Computed values

Calculations on the gas-phase dissociation styrene → C8H7 (SMILES [CH]=Cc1ccccc1) + H with PBE0-D3(BJ)//ωB97X-D3(BJ) (remark: not checked against measurements) yield a bond dissociation energy at 0 K of 4.58 eV.